Simulation summary

Compound & Method & Direction-averaged ω$_{p}$ [eV] & ρ × λ (directional average) [10⁻¹⁶ Ω m²] & measured \\
\hline
face-centered cubic Pd & DFT-PBE & 7.439 & 4.128 & plasma energy 5.67 eV (from infrared Drude fit, optical) \\